Computed values

| crystal | space group | system | theory | remark | surface energy per unit area [J m-2] | experimental value |
|---|---|---|---|---|---|---|
| Te8 Zr11(10-1) slab | P2/m | - | r2SCAN+rVV10 | - | 0.5 | - |
| ZrIr4PtAl2 | P4/mmm | (112) surface | r²SCAN | - | 2.3 | - |
| half-Heusler FeTiTe(100) slab | - | spin polarization neglected | r2SCAN+rVV10 | - | 2.2 | - |
| Be | Im-3m | (110) surface | r²SCAN | - | 0.9 | Be (hcp, P63/mmc): mean surface energy = 1 J/m² |
| Cs1 Cu2 Si1(0001) slab | P63/mmc | different surface termination | r2SCAN+rVV10 | - | 0.7 | - |
| Au1 Th1(111) slab | Cmcm | - | r²SCAN | perhaps lowered by a distortion | 1.1 | - |
| Cl4 Mg1 O2 Tl2(001) slab | C2/m | - | r2SCAN+rVV10 | - | 0.1 | - |
| Au2 Nb1(10-11) slab | P6/mmm | - | r²SCAN | - | 1.7 | - |
| Sc3Ir | Pm-3m | (110) surface, another cut | GGA-PBE | perhaps lowered by a distortion | 1.2 | - |
| Cu2 Ge2 Th1(112) slab | I4/mmm | - | r2SCAN+rVV10 | - | 1.5 | - |
| O6 Pb1 Sn2(110) slab | P42/mnm | - | r2SCAN+rVV10 | - | 1.4 | - |
| Hf1 Si2(150) slab | Cmmm | - | r²SCAN | - | 1.5 | - |
| Ba1 In1 Ni4(100) slab | F-43m | - | r²SCAN | - | 0.6 | - |
| LiBaF3 | Pm-3m | (211) surface | r2SCAN+rVV10 | - | 0.9 | - |
| Ba1 O6 Ta2(001) slab | P4/mmm | different surface termination | r2SCAN+rVV10 | may be polar | 1.4 | - |
| Chevrel phase CaMo6S8(11-20) slab | - | - | r²SCAN | - | 0.5 | - |